Calculated properties

VSSe in P-6m2 by DFT-LDA => net magnetic moment 0.00 μB per atom
FeGe2 in Fmmm, -1% biaxial strain in the (001) plane by GGA-PBE => net magnetic moment 0.00 μB per atom